Computed values

Calculations on Sn2SeS (space group Pm) (3 + 3 superlattice) with evGW0@r2SCAN yield a theoretical band gap of 0.6 eV.
With r2SCAN meta-GGA, we obtain for tetragonal Rh₄ZrY₃ (space group P4/mmm, No. 123) a lattice constant a of 3.350 Å, a lattice constant c of 13.86 Å, a density of 8.218 g/cm³, a mean distance to the nearest neighbour of 2.888 Å and a mean distance from Rh to its 8 nearest neighbours of 2.936 Å.
With vdW-DF-cx, we obtain for tetragonal Al₂ZnCu₄Mn (space group P4/mmm, No. 123) (remark: doubtful: it includes the strain energy of another functional's geometry) a formation energy of -0.2 eV per atom.
With GFN1-xTB (tight binding), we obtain for NiAs-type AlAs (space group P6₃/mmc, No. 194) (remark: doubtful: it relaxed to a cell whose proportions differ from the given one's by over 8%) a shear modulus (Hill average) of 26.91 GPa, a Young's modulus (Hill average) of 73.07 GPa, an elastic constant C11 of 107.8 GPa, an elastic constant C12 of 78.35 GPa, an elastic constant C13 of 57.22 GPa and an elastic constant C33 of 174.1 GPa. Measurements on AlAs (F-43m) find a shear modulus of 44 GPa and a Young's modulus of 116 GPa.